First-principles data

PBEsol on HSE06 geometries run on hexagonal germanium dioxide, V(Ge) center, charge -1, spin 1/2, about C1 symmetry, nucleus: Ge with 4 O at 1.73 to 1.74 Å, 4.42 Å from the atom with the most spin (remark: this charge is never the stable one; another electronic state than HSE06's; the sign means little, as η is near 1) finished: nuclear quadrupole coupling constant CQ of ⁷³Ge = 6.99 MHz
DFT-HSE06 run on alpha-quartz silica, Ge(Si)-Fᵢ associate, charge 0, spin 1/2, about C1 symmetry, nucleus: Ge with 4 O at 1.72 to 1.97 Å and 1 F at 1.82 Å, part of the defect, 1.97 Å from the atom with the most spin (remark: HSE06, which gave the structure, may spread the hole too far) finished: nuclear quadrupole coupling constant CQ of ⁷³Ge = -37.5 MHz, EFG asymmetry parameter η = 0.17, net unpaired spin inside the atomic Voronoi polyhedron = -0.011 electrons, spin-up minus spin-down s occupation in the atom's PAW sphere = -0.004 electrons, p contribution to the site's PAW-sphere spin magnetisation = -0.008 electrons, d-orbital spin population in the atom's PAW sphere = -0.001 electrons
PBEsol on HSE06 geometries run on corundum (alumina), Ge(Al)-Hᵢ associate, charge +1, spin 1/2, about C1 symmetry, nucleus: Ge with 5 O at 1.82 to 2.14 Å, part of the defect and with the most spin (remark: this charge is never the stable one) finished: nuclear quadrupole coupling constant CQ of ⁷³Ge = 23.1 MHz, net unpaired spin inside the atomic Voronoi polyhedron = 0.385 electrons